Q: What does rev-vdW-DF2 give for Si-terminated TaSi2(10-12) with N at the transition state for inward diffusion (the most weakly bound atom of an adsorbed layer of 9.8 N atoms/nm² (10 per cell), with the others left on the surface, between its most stable site on the surface and that up to 2.15 Å deep) (remark: the layer reconstructs the surface, and other reconstructions may be lower; the saddle leads to a state with a displaced host atom)?
A: The Bader charge on N is -1.95 e.

Q: What does HSE06 on r²SCAN geometries give for an In atom (bonded to 6 O; to 5 O without the defect; 3.80 Å from the defect) at an O vacancy holding one H (charge +1; as H on metal; the missing O was bonded to 2 In and 2 Ga; nearest metals In at 1.9 Å, Ga at 2.0 Å, In at 2.1 Å, Ga at 2.9 Å and Ga at 3.6 Å) in In-Ga-O in the amorphous phase (In:Ga at. ratio 2:1) (remark: such values missed their lab check, which had only other elements; a learned potential made the glass; includes a lasting rearrangement of the glass)?
A: The ¹¹⁵In quadrupolar coupling constant C_Q is 49 MHz.

Q: What does r²SCAN+rVV10 give for a single Cr atom adsorbed at an A-type, square-microfaceted step of Pd(111) (remark: this method missed its lab check on barriers; the slab's magnetism may be an artefact)?
A: The energy barrier for adatom hops across the upper terrace is 0.083 eV, the diffusion barrier for hopping along the lower step edge is 0.401 eV, the descent saddle-point energy for the hop mechanism, relative to the upper-edge adsorption site is 0.570 eV, the ES barrier for descent by hopping, E_saddle(step) − E_saddle(terrace) is 0.569 eV, the exchange barrier for interlayer transport down the step, measured from the upper-edge site is 0.295 eV and the E_ES (exchange), descent saddle relative to terrace saddle is 0.294 eV.

Task: estimate the ωB97X-D3(BJ) result for gaseous NbF4(NEtMe)⁻ (doublet, anion of: (ethylmethylamido)tetrafluoroniobium).
Answer: maximum Hirshfeld N_α − N_β on one F atom 0.06 and integrated Hirshfeld spin density on the ethylmethylamido ligand 0.05

Q: What does LDA give for cation-codoped polar orthorhombic HfO2 containing Mg (3.12% of cation sites) and Mo (3.12% of cation sites) (stress-free, one quasi-random Hf30MgMoO64 cell, lowest unconstrained path found for polarization reversal in 32 formula units) (remark: not checked against measurements)?
A: The energy barrier to polarisation reversal, ΔE_b is 53.0 meV per formula unit.

Q: What does CCSD(T)//ωB97X-D3(BJ) give for gaseous B(CH2SiMe3)Cl2 (name: dichloro(trimethylsilylmethyl)borane) (remark: not checked against measurements; the ion is at best metastable)?
A: The adiabatic electron affinity (AEA) is 0.03 eV and the VDE of the anion is 1.12 eV.

Q: What does r²SCAN give for an O atom (bonded to 3 Ga and 1 Zn; 3.43 Å from the defect) at interstitial H (charge +1; as a hydroxyl; nearest metals Ga at 2.3 Å, Zn at 2.4 Å, Zn at 2.8 Å, Ga at 3.0 Å and Ga at 3.3 Å) in Ga-Zn-O in the amorphous phase (Ga:Zn at. ratio 5:1) (remark: not checked against measurements; a learned potential made the glass; without the cell's charged background, about 0.2 eV higher per unit of positive charge; with the core hole its sign may differ)?
A: The O 1s XPS binding energy shift (initial-state approximation) referenced to the mean of all O sites in the defect-free film is 0.33 eV and the O 1s binding energy shift in the initial-state approximation, relative to the same atom without the defect is 0.07 eV.

Task: estimate the HSE06 result for interstitial H near the interface of SiO2 on the polar faces of 4H-SiC (model 3) (2.3 Å into the 4H-SiC from interface 2, the C face, (000-1), of 4H-SiC against SiO2, bonded to 1 C at charge +1, bonded to 3 Si at charge -1) (remark: one site in one model).
Answer: total spin magnetic moment (q = 0) 1 μB, shortest interatomic distance from the H atom to a bonded neighbour, C, charge state 0 1.087 angstrom, IAO charge of the H atom, charge state 0 0.15 e and Hirshfeld spin on the main spin-bearing atom, Si, q = 0 0.47 μB

Q: What does PBEsol give for antipolar orthorhombic (Pbca) Hf0.5Zr0.5O2 with Ce on 12.5% of the cation sites (clamped to the polar phase's (001) plane at -2% biaxial strain, in its own lowest orientation, one quasi-random Hf14Zr14Ce4O64 cell) (remark: not checked against measurements)?
A: The energy difference from the polar Pca2_1 film, E − E_film(Pca2_1) is -31.8 meV per formula unit.

Q: What does LAK on r²SCAN geometries give for a Zn atom (bonded to 4 O; 3.35 Å from the defect) (the higher in coupling of 2 such) at an O vacancy (charge 0; the missing O was bonded to 2 In and 2 Zn; nearest metals In at 1.7 Å, Zn at 1.9 Å, Zn at 2.1 Å, In at 2.9 Å and Zn at 3.2 Å) in In-Zn-O in the amorphous phase (In:Zn at. ratio 1:5) (remark: such values missed their lab check; a learned potential made the glass; it may ionize in a larger cell)?
A: The ⁶⁷Zn quadrupolar coupling constant C_Q is 16.2 MHz.

Task: estimate the r²SCAN with semicore states result for an In atom (bonded to 5 O at 2.07 to 2.17 Å) (the higher in coupling of 2 such) in amorphous oxide with a metal composition of In:Ga:Zn = 2:3:1 (defect-free, quenched sample 5) (remark: such values missed their lab check, which had only other elements; a learned potential made the glass).
Answer: ¹¹⁵In quadrupolar coupling constant C_Q 173 MHz

Task: estimate the binary-encounter-Bethe (BEB) theory on G0W0 levels//ωB97X-D3(BJ) result for gaseous SeHMe (name: hydrido(methyl)selenium) (remark: not checked against measurements).
Answer: total electron-impact ionization cross section at 70 eV 8.19 Å², total electron-impact ionization cross section at 100 eV 7.66 Å², total electron-impact ionization cross section at 200 eV 5.74 Å², total electron-impact ionization cross section at 500 eV 3.22 Å² and total electron-impact ionization cross section at 1000 eV 1.91 Å²

Q: What does r²SCAN on r²SCAN+rVV10 geometries give for a Si atom (in C6H18BiClSbSi2; bonded to 3 C and Sb; one of 2 alike) of the adsorbed product of the step O-BiCl2* + Sb(SiMe3)3 → O-BiCl(Sb(SiMe3)2)* + SiMe3Cl (earlier: BiCl3 binds at O-H and loses Cl as HCl) on hydroxylated α-cristobalite SiO2(101) (single silanols, 4.9 OH/nm²) (coverage 0.61 per nm²) (remark: the product may have lower forms)?
A: The ground-state partial charge on Si from Bader analysis is 2.33 e and the range of initial-state Si 2p3/2 core-level shifts among like atoms (max − min) is 0.24 eV.

Q: What does HSE06-D3(BJ)//r²SCAN+rVV10 give for the reaction NH3(g) → NH2* + H* (dissociative adsorption; NH2 goes to the Ge atom and H to the Sn atom) at the two atoms of one dimer (bare Ge and bare Sn) on unpassivated, adsorbate-free Ge(001) surface, 2×1 (2.56 nm² cell) (remark: not checked against measurements)?
A: The reactant adsorption energy (negative if bound) is -1.22 eV and the ΔE_rxn from the separated reactants to the product is -0.53 eV.

Task: estimate the r²SCAN+rVV10 result for α-In2Se3-type monolayer GaInSe3 (Se-Ga-Se-In-Se, bottom to top) (the polar form is the one with its fourfold metal below, uniform polarization reversal at fixed lattice) (remark: not checked against measurements).
Answer: polar-to-reversed switching barrier 470.47 meV per 5-atom cell and switching barrier back from the reversed form 9.61 meV per 5-atom cell

Q: What does ωB97M-V/SMD//B3LYP-D4 give for aqueous H2O2/HCl oxidation of the corner Si(OH)-Si bond on an H-terminated Si10 cage representing Si(111) (3 further explicit waters, etchant at 1 mol/L, its parts already together, multistep oxidation) (remark: this method missed its lab check)?
A: The electronic part (gas phase) of the Gibbs activation barrier at 25 °C is 68.4 kJ mol⁻¹, the ΔΔG‡_solv (continuum model, 25 °C) is -12.1 kJ mol⁻¹, the ZPE part of the Gibbs barrier (25 °C) is -1.3 kJ mol⁻¹, the ΔH_therm contribution to ΔG‡(25 °C) is -1.3 kJ mol⁻¹ and the entropic component of the activation free energy (−TΔS, 25 °C) is 59.3 kJ mol⁻¹.

Task: estimate the rev-vdW-DF2 result for the reaction Ti(C6H6)2* → Ti(C6H6)* + C6H6* on Si-terminated C54-TiSi2(111) precovered with 13.2 H per nm² (1.82 nm² cell) (remark: this method missed its lab check on clean surfaces' barriers; the layer has a lower arrangement that the search missed; the surface itself rearranges; counts from the reactant's rearranged layer; the search may have missed a lower arrangement of the layer; may include a further rebuilding of the surface; DFT didn't follow the whole path; the saddle is mainly another motion than the bond's breaking; it binds differently on the clean surface; the clean surface's value is doubtful).
Answer: transition-state destabilisation relative to the clean surface, both energies referenced to the gas (positive = less stable) 0.14 eV

Task: estimate the r²SCAN with HSE06 band edges result for the Ir(Al) defect in ordered Ga0.875Al0.125As (space group F-43m) (an ordered alloy) (remark: spin-orbit coupling matters here, and is left out; less sure for a partly filled d or f shell; a lower state may be missing).
Answer: transition level ε(0/+) measured from the VBM 0.68 eV, transition level ε(0/+) measured down from the CBM 0.80 eV, transition level ε(-/0) measured from the VBM 0.98 eV and transition level ε(-/0) measured down from the CBM 0.51 eV

Task: estimate the r²SCAN+rVV10 result for a-Si3N4 with mixed NH2/NH termination (restructured, HCl uptake of 0.9 molecules nm⁻²) (1.16 nm² cell) (remark: a rebuilt layer, which a real surface needn't reach; one patch of a glass that a learned potential made; the starting surface has a lower form).
Answer: ΔV_vac relative to the unmodified surface, referenced to the bulk-like potential in the slab interior -0.10 eV

Task: estimate the HSE06 result for Ga on Al's site next to Mg on Al's site in α-Al2O3 (space group R-3c) (charge 0, spin 1/2, about C1 symmetry, nucleus: O with 3 Al at 1.87 to 2.01 Å and 1 Ga at 1.89 Å, 2.85 Å from the atom with the most spin).
Answer: isotropic part of the ¹⁷O hyperfine tensor -0.22 MHz, ¹⁷O anisotropic hfi parameter (A∥ − a)/2 -4.49 MHz, ¹⁷O nuclear quadrupole coupling e²Qq/h -3.01 MHz, asymmetry parameter of the electric-field-gradient (EFG) tensor 0.87, atomic spin population (Voronoi partitioning) 0.023 electrons and p-orbital spin population in the atom's PAW sphere 0.021 electrons

Q: What does rev-vdW-DF2 give for the band of the antisymmetric Mo-C stretch of C bonded to three Mo and O (mixed with the skeletal bend at C bonded to three Mo and O; one mode per cell) at the reacting site after the step W(CO)6 → W(CO)5* + CO* on bare Mo(110) (1.1 nm² cell) (remark: not checked against measurements; the product may have lower forms)?
A: The I_IR per cell (E ⊥ surface) is 0.1 km/mol.

Q: What does BEEF-vdW on rev-vdW-DF2 geometries give for an ordered monolayer of the alcohol C12H26O (R-OH → RO* + H*, R = dodecyl, H* on a surface anion) on uncoated rutile-phase TiO2(110) (remark: not checked against measurements; sensitive to the slab's thickness; a small difference, which magnifies errors; at one density or more, not every molecule is bonded to the surface; at one density or more, protons moved, so the layer isn't quite the equation's product)?
A: The reaction energy per additional molecule as coverage goes from 3.49 to 5.23 nm⁻² (negative if favourable) is -1.0 eV.

Task: estimate the transition-state theory on ωB97M-V//r²SCAN+rVV10 result for the etch step HF(g) → F (on 1 In) + H (on 1 O) (HF splitting its H-F bond, starting over In and O) on fluorinated (111) surface of cubic bixbyite In2O3, 10.1 F atoms/nm² (1.78 nm² cell) (remark: not checked against measurements; a higher saddle may lie on the way; the surface has many forms, and lower ones may exist).
Answer: log10 of the gas-surface reaction rate per open site in s⁻¹ at 1 Torr and 600 °C, gas phase as the initial state 4.6, log10 of the rate coefficient in s⁻¹ for crossing the activation barrier from the adsorbed state, 25 °C 2.2, log10 of the rate coefficient in s⁻¹ for crossing the activation barrier from the adsorbed state, 250 °C 6.9 and log10 of the rate coefficient in s⁻¹ for crossing the activation barrier from the adsorbed state, 600 °C 9.3

Task: estimate the LDA on r²SCAN+rVV10 geometries result for the short-circuited V/PbZr0.5Ti0.5O3/V heterostructure (tetragonal P4mm film, all layers (001)-oriented) (16 cation planes thick, ending in (Zr,Ti)O2 below and PbO above, ordered alloy, bcc V strained to fit the film, single domain) (remark: not checked against measurements; the electrode is strained by up to 5.3%; an interface reacted; an energy is sensitive to spin).
Answer: E_up − E_down per unit area 1.38 J/m2

Q: What does rev-vdW-DF2 give for the band of the bend of OH bonded to Ga (the higher in wavenumber of 2 such; one mode per cell) at the reacting site before the step O-H* + TiCl4 → O-TiCl3* + HCl on a-InGaZnO4 terminated by OH at an areal density of 6.9 nm⁻² (1.2 nm² cell) (remark: not checked against measurements; one small patch, and a learned potential made the glass)?
A: The I_IR per cell (E ⊥ surface) is 12 km/mol.

Q: What does r²SCAN+rVV10 give for a cluster of 3 Al atoms on a MoTe2 monolayer (unreacted with the surface) (remark: this method missed its lab check; the program warned about an electronic state; the heaped form may be barely stable, or a saddle)?
A: The heaped or upright minus flat-lying energy difference is 0.39 eV.

Q: What does HSE06 give for the Mg(Si)–Mg(Si) center in 4H-SiC (space group P63mc) (on the hexagonal site of Si and the quasi-cubic site of Si, net spin 5 μB at charge +1 and 4 μB at charge 0, in a metastable form at charge 0) (remark: the spin is unsure; from an extrapolated curve; such barriers missed their lab check, and real ones can be far lower)?
A: The classical hole capture barrier at charge 0 from the configuration coordinate diagram is 0.00 eV.

Task: estimate the r²SCAN+rVV10//rev-vdW-DF2 result for CH3 on NiAl(110) (Al/Ni termination) precovered by 1-dimethylamino-2-propoxide at 2.4 per nm² (1.64 nm² cell, dmap: 1-dimethylamino-2-propoxide) (remark: the same calculation in rev-vdW-DF2 missed its lab check on clean surfaces; the layer rearranges into a lower form than its reference).
Answer: adsorption energy, with more negative values meaning stronger binding -1.58 eV

Task: estimate the CCSD(T)//ωB97X-D3(BJ) result for the gas-phase dissociative ionization e⁻ + SeMe(OtBu) → SeMe⁺ + OtBu + 2 e⁻ (remark: not checked against measurements).
Answer: thermochemical reaction threshold ΔE(0 K) 11.25 eV

Q: What does ωB97M-V/SMD//B3LYP-D4 give for the aqueous cleavage of the Ge-Ge bond of GeH2(GeH3)-GeH3 (a cluster model of germanium) by HF (6 further explicit waters, etchant at 1 mol/L, direct path with no adduct) (remark: this method missed its lab check)?
A: The ΔG of the reactant complex vs. separated reactants (25 °C) is 21.9 kJ mol⁻¹, the TS ΔG relative to infinitely separated reactants, Ge-F bond formation, Ge-Ge bond cleavage and H transfer, 25 °C is 154.5 kJ mol⁻¹ and the Gibbs energy ΔG of the post-reactive complex relative to the reactants at infinite separation (25 °C) is 36.9 kJ mol⁻¹.

Q: What does rev-vdW-DF2 give for an ordered monolayer of the carboxylic acid C19H38O2 (R-COOH → RCOO* + ½ H2, R = octadecyl) on bare RuAl(110) (5.32 molecules per nm², 2 per cell) (remark: this kind of calculation missed its lab check; r2SCAN+rVV10's magnetism here may be an artefact)?
A: The monolayer thickness d between the uppermost atoms of the uncoated substrate and of the molecules, neglecting H is 23.2 angstrom.

Q: What does transition-state theory on RPBE//r²SCAN+rVV10 give for the etch step CCl4(g) → CCl3 (near the surface, with no covalent bond to it) + Cl (on 1 W), where the CCl3 is held as a cation (CCl4 breaking its C-Cl bond) on m-WO3(001), clean surface (1.08 nm² cell) (remark: not checked against measurements; the saddle may be that of another motion)?
A: The log10 of the gas-surface reaction rate per open site in s⁻¹ at 1 Torr and 25 °C, gas phase as the initial state is -29.4, the log10 of the gas-surface reaction rate per open site in s⁻¹ at 1 Torr and 250 °C, gas phase as the initial state is -15.9 and the log10 of the gas-surface reaction rate per open site in s⁻¹ at 1 Torr and 600 °C, gas phase as the initial state is -8.6.